With RPBE ΔSCF on r2SCAN+rVV10 geometries, we obtain for a surface Ru atom (bonded to 9 Ru, and to Cl of the adsorbate; level with the adsorbate-free surface's top heavy atom; one of 3 alike) beside adsorbed atomic Cl on adsorbate-free Ru(0001) (adsorbed at a surface density of 0.99 × 10¹⁴ per cm²) a Ru 3d5/2 binding energy (referenced to the Fermi level, calibrated to one measured line) of 279.74 eV and a ΔBE(Ru 3d5/2) vs. the substrate peak of -0.25 eV.

Calculations on a surface Ru atom (bonded to H, 6 Al and 4 Ru; 0.1 Å above the adsorbate-free surface's top heavy atom; one of 2 alike) beside reacted SiH3(NiPr2) (split into C6H15NSi (on Al and Ru) and 2 × H (on Ru)) on bare RuAl(110) (coverage 1.00 per nm²) with RPBE ΔSCF on r2SCAN+rVV10 geometries (remark: its lab check passed, but had no case like this; its calibration, in a metal, may not carry over; other products may be lower) yield a Ru 3d5/2 binding energy (referenced to the Fermi level, calibrated to one measured line) of 278.69 eV.